crystal	symmetry	functional	result
Ga5Zn3Ca4	Pm, monoclinic	r²SCAN	mean Bader charge (Ca) 1.35 e; mean Bader charge (Zn) -0.52 e; mean Bader charge (Ga) -0.76 e
Tl2Mn(H2P2O7)2·2H2O	P-1	HSE06	calculated band gap 5.04 eV
germylpotassium	P2_1/m, monoclinic	r2SCAN+SOC	r2SCAN gap with the coupling 2.65 eV
Al3SrGe3	R-3, rhombohedral	r²SCAN	permittivity at 633 nm (ε1) 10; permittivity at 633 nm (ε2) 3.8
Al2ZnMgBa	Imm2, orthorhombic	r²SCAN	states at the Fermi level per eV per atom of its element (Ba 5d) 0.67; states at the Fermi level per eV per atom of its element (Zn 3d) 0.009; states at the Fermi level per eV per atom of its element (Al 3p) 0.43
GaPt7Sr2P3	I-4m2, tetragonal	r²SCAN	width of hyperbolic range 0.00 eV; mean interband ε2 from 800 to 2500 nm 35
Ni2Zr2Ge	C2/c, monoclinic	r²SCAN	colour CIELAB (L*) 76; colour CIELAB (a*) 4; colour CIELAB (b*) 4; colour CIELAB (C*) 5
Ga4Au4Mg5	I4/m, tetragonal	r²SCAN	plasma frequency 5.73 eV; rms Fermi velocity 8.65 ×10⁵ m/s; resistivity times mean free path 14.1 ×10⁻¹⁶ Ω m²; lowest plasma frequency 5.32 eV; highest plasma frequency 6.47 eV; resistivity times mean free path along best axis 11.8 ×10⁻¹⁶ Ω m²
Zn3V4Ta2N3	C2/c, monoclinic	r²SCAN	states at the Fermi level 0.46 per eV per atom
Ag3PdCa4	Pmm2, orthorhombic	r²SCAN	energy of formation -0.40 eV per atom
Ti3GeO8	C222, orthorhombic	r²SCAN	distance to the next valence band 0.12 eV
double perovskite TaAlCa2O6	-	GW (G0W0 from r2SCAN)	calculated band gap 6.67 eV
UK2O2Se2	C2/m, monoclinic	r²SCAN	distance to the next valence band 0.16 eV
Al3Na7O8	P-1, triclinic	r²SCAN	mean Bader charge (Na) 0.86 e; mean Bader charge (Al) 2.54 e; mean Bader charge (O) -1.70 e
Hg2Rb3Cl2F5	I4/mmm, tetragonal	r²SCAN	mean Bader charge (Rb) 0.89 e; mean Bader charge (Hg) 1.21 e; mean Bader charge (Cl) -0.66 e; mean Bader charge (F) -0.76 e
NiBi2SbO8	Cmmm, orthorhombic	r2SCAN+U	mean Bader charge (Bi) 2.46 e; mean Bader charge (Ni) 1.40 e; mean Bader charge (Sb) 3.03 e; mean Bader charge (O) -1.17 e